Calculated properties

Formula	System	Theory	Remark	Result
α-cristobalite SiO2(101) surface with 4.9 single silanol groups per nm²	band of the Mo-N stretch of N bonded to two C and Mo (3 modes per cell) at the reacting site before the step O-Mo(NMe2)3* → O-MoH(NMe2)2* + MeN=CH2 (earlier: Mo(NMe2)4 binds at O-H and loses NMe2 as HNMe2), 1.6 nm² surface cell	rev-vdW-DF2	such values missed their lab check in r2SCAN+rVV10; less sure, as it couples to atoms that were held	intensity-weighted mean harmonic frequency 531 1/cm
(0001) face of beta-Si3N4 carrying 6.0 OH sites and 6.0 NH sites per nm²	band of the Si-O stretch of OH bonded to Si (the higher in wavenumber of 2 such; one mode per cell), 1.5 nm² surface cell	GGA-PBEsol	such values missed their lab check in r2SCAN+rVV10	harm. freq. 934 1/cm
adsorbate-free Ru(0001)	band of the bend of CH bonded to two C and Co (the 2nd highest in wavenumber of 6 such; one mode per cell) at the reacting site after the step CoCp(CO)2 → Co(C5H5)(CO)* + CO*, 1.0 nm² surface cell	rev-vdW-DF2	such values missed their lab check in r2SCAN+rVV10; the product may have lower forms	harm. freq. 1237 1/cm